Within PBEsol, In2GaAl2As5 (R3m) is found to have a density of 4.860 g/cm³, a mean distance to the nearest neighbour of 2.486 Å, a lattice constant a of 4.126 Å, a lattice constant c of 50.62 Å and a mean distance from the As site to its 4 nearest neighbours of 2.530 Å.
Fe2Co4SbSi (R-3m) was studied in PBE, where its density equals 8.431 g/cm³, its mean distance to the nearest neighbour equals 2.389 Å, its lattice constant a equals 4.043 Å, its lattice constant c equals 20.76 Å and its mean distance from the Sb site to its 8 nearest neighbours equals 2.638 Å.
Within PBEsol, YbZrS2F2 (#99) is found to have a density of 7.107 g/cm³, a mean distance to the nearest neighbour of 2.420 Å, a lattice constant a of 3.604 Å, a lattice constant c of 6.591 Å and a mean distance from the Yb site to its 9 nearest neighbours of 2.581 Å.
CsMn2B2 (I4/mmm) was studied in PBE, where its density equals 4.465 g/cm³, its mean distance to the nearest neighbour equals 2.375 Å, its lattice constant a equals 3.870 Å, its lattice constant c equals 13.13 Å and its mean distance from the B site to its 4 nearest neighbours equals 2.016 Å.
Within PBEsol, TaNb2P3 (P-6m2) is found to have a density of 8.183 g/cm³, a mean distance to the nearest neighbour of 2.521 Å, a lattice constant a of 3.289 Å, a lattice constant c of 9.959 Å and a mean distance from the P site to its 6 nearest neighbours of 2.522 Å.
TiNbCN (#156) was studied in PBE, where its density equals 6.368 g/cm³, its mean distance to the nearest neighbour equals 2.205 Å, its lattice constant a equals 3.009 Å, its lattice constant c equals 11.09 Å and its mean distance from the Nb site to its 6 nearest neighbours equals 2.237 Å.
As measured, SrTiO3 (Pm-3m) has a density of 5110 kg/m³, or 5.11 g/cm³ (298 K). SrTiO3 (R3m) was studied in PBEsol, where its density equals 5.153 g/cm³, its mean distance to the nearest neighbour equals 2.060 Å, its lattice constant a equals 5.507 Å, its lattice constant c equals 6.753 Å and its shortest distance from Ti to another atom equals 1.902 Å.
SnGe5S6 (Pm) was studied in PBEsol, where its density equals 4.600 g/cm³, its mean distance to the nearest neighbour equals 2.549 Å, its lattice constant a equals 3.883 Å, its lattice constant b equals 11.47 Å, its lattice constant c equals 5.469 Å and its β of the conventional cell equals 91.96 °.
MgFe2B2 (I4/mmm) was studied in PBE (remark: not the ground state), where its density equals 5.227 g/cm³, its mean distance to the nearest neighbour equals 2.087 Å, its lattice constant a equals 3.391 Å, its lattice constant c equals 8.711 Å and its mean distance from the Mg site to its 16 nearest neighbours equals 2.662 Å.
In experiments on Na3P (P63/mmc), the density is 1.74 g/cm³ (Na3As type, 298 K) and a = 4.98, c = 8.797 Å (Na3As type). Na3As-type Na3P was studied in PBEsol, where its density equals 1.800 g/cm³, its mean distance to the nearest neighbour equals 2.868 Å, its lattice constant a equals 4.927 Å, its lattice constant c equals 8.771 Å and its mean distance from the P site to its 11 nearest neighbours equals 3.054 Å.
Within r2SCAN, SnGe5Si2 (#156) (ordered P3m1 structure with 10% unlike-atom pairs) is found to have a density of 4.766 g/cm³, a mean distance to the nearest neighbour of 2.453 Å, a lattice constant a of 4.034 Å and a lattice constant c of 26.60 Å.
the yttrium indium gallium oxide Y2InGaO6 (#146) was studied in PBEsol, where its density equals 6.027 g/cm³, its mean distance to the nearest neighbour equals 2.073 Å, its lattice constant a equals 5.502 Å, its lattice constant c equals 14.45 Å and its mean distance from the Y site to its 6 nearest neighbours equals 2.270 Å.
Experimentally, MgSiO3 (R-3) has a density of 3.81 g/cm³ (ilmenite) and a = 4.72, c = 13.52 Å (ilmenite). MgSiO3 ilmenite was studied in PBE, where its density equals 3.655 g/cm³, its mean distance to the nearest neighbour equals 1.836 Å, its lattice constant a equals 4.796 Å, its lattice constant c equals 13.73 Å and its mean distance from the Si site to its 3 nearest neighbours equals 1.792 Å.
Within r2SCAN, the magnesium titanium selenide MgTiSe3 (#8) is found to have a density of 4.459 g/cm³, a mean distance to the nearest neighbour of 2.519 Å, a lattice constant a of 19.58 Å, a lattice constant b of 3.703 Å, a lattice constant c of 6.358 Å and a β of the conventional cell of 92.49 °.
ZrMoSiN (#160) was studied in LDA, where its density equals 6.944 g/cm³, its mean distance to the nearest neighbour equals 2.256 Å, its lattice constant a equals 3.168 Å, its lattice constant c equals 18.92 Å and its mean distance from the Mo site to its 3 nearest neighbours equals 2.104 Å.
As measured, TiS (P63/mmc) has a density of 4.57 g/cm³ (x-ray). Within PBE, the titanium sulfide TiS (#63) is found to have a density of 4.465 g/cm³, a mean distance to the nearest neighbour of 2.480 Å, a lattice constant a of 3.256 Å, a lattice constant b of 5.645 Å, a lattice constant c of 6.470 Å and a mean distance from the Ti site to its 6 nearest neighbours of 2.481 Å.